Calculated properties

Formula; Case; Functional; Remark; Reactive adsorption energy relative to the gas-phase molecule (negative = exothermic) [eV]
Br2 adsorbed on bare W(110); coverage 0.88 per nm², reacted: split into 2 × Br (on W), 1 Br-Br bond opened; RPBE; the same calculation in r2SCAN+rVV10 missed its lab check; -4.46
F2 adsorbed on TiN(111), with a full layer of O in the places of the next N; coverage 1.08 per nm², reacted: split into 2 × F (on Ti), 1 F-F bond opened; vdW-DF2; "not checked against measurements; an idealized termination; other products may be lower"; -9.46